Calculated properties

- ordered AgAlSTe0.5Se0.5 (P1, No. 1): PBEsol transverse speed of sound in a polycrystal 1.999 km/s, elastic Debye temperature 233.8 K
- tantalum monoboride (Cmcm, No. 63): r2SCAN transverse speed of sound in a polycrystal 4.011 km/s, elastic Debye temperature 588.1 K
- PdRb2ClF2Br (Amm2, No. 38): PBEsol transverse speed of sound in a polycrystal 1.485 km/s, elastic Debye temperature 168.6 K
- Au2MoTa (Cmmm, No. 65): PBEsol transverse speed of sound in a polycrystal 2.155 km/s, elastic Debye temperature 284.1 K
- ordered Zn0.5Cd0.5Sb2 (Pc, No. 7): PET-OMat-S (machine-learned potential) transverse speed of sound in a polycrystal 1.750 km/s, elastic Debye temperature 177.8 K
- Ga2CoRh3 (P-3m1, No. 164): PBEsol transverse speed of sound in a polycrystal 2.721 km/s, elastic Debye temperature 386.3 K
- CrMg2SO8 (Amm2, No. 38): PET-OMAD-S (machine-learned potential) transverse speed of sound in a polycrystal 3.818 km/s, elastic Debye temperature 555.0 K
- Nb5TaAs2P4 (P1, No. 1): PET-MAD-S 1.6 (machine-learned potential) transverse speed of sound in a polycrystal 3.539 km/s, elastic Debye temperature 460.2 K
- In5GaAl2O12 (P1): PBEsol transverse speed of sound in a polycrystal 3.357 km/s, elastic Debye temperature 495.7 K
- ordered Cs2Si0.5Ge0.5S3 (Cm, No. 8): PET-MAD-S 1.6 (machine-learned potential) transverse speed of sound in a polycrystal 1.545 km/s, elastic Debye temperature 158.1 K
- VLi3Se2Te2 (Cmm2, No. 35): PBEsol transverse speed of sound in a polycrystal 0.974 km/s, elastic Debye temperature 104.1 K
- ordered WSi1.75Ge0.25 (Imm2, No. 44): PET-OMAD-S (machine-learned potential) transverse speed of sound in a polycrystal 4.014 km/s, elastic Debye temperature 552.5 K
- LiMg3La2Pd4 (C222): PET-MAD-S 1.6 (machine-learned potential) transverse speed of sound in a polycrystal 1.831 km/s, elastic Debye temperature 222.8 K
- WTi3N2 (Imm2, No. 44): PBEsol transverse speed of sound in a polycrystal 3.251 km/s, elastic Debye temperature 471.4 K
- AlIn6AsSb6 (Imm2, No. 44): PET-MAD-S 1.6 (machine-learned potential) transverse speed of sound in a polycrystal 2.013 km/s, elastic Debye temperature 208.4 K
- ordered KNa0.5Li0.5Te0.5Se0.5 (I212121, No. 24): PET-OMat-S (machine-learned potential) transverse speed of sound in a polycrystal 1.907 km/s, elastic Debye temperature 202.0 K